Simulation summary

Calculations on Li<sub>2</sub>PbSnCl<sub>8</sub> [P-1] with r2SCAN+rVV10 shifted to the HSE06 gap yield a static refractive index n(0) of 1.85, a high-frequency relative permittivity of 3.44, a refractive index at 589 nm of 1.90, a birefringence Δn at long wavelengths of 0.077, a birefringence value (Δn) at λ = 589 nm of 0.087 and an Abbe value of 25.
With r2SCAN meta-GGA, we obtain for SrCoGe<sub>2</sub> [R-3m] a colour parameter L* of 70, a CIE a* of 2, a b* value of 8 and a C* of 9.
With HSE06 hybrid DFT, we obtain for Rb<sub>3</sub>NaMn<sub>2</sub>Cl<sub>8</sub> [P-3m1] a theoretical band gap of 5.32 eV.
Calculations on Na<sub>2</sub>ThGeSe<sub>4</sub> [P2/m] with r2SCAN+rVV10 yield a VB1–VB2 splitting of 0.79 eV.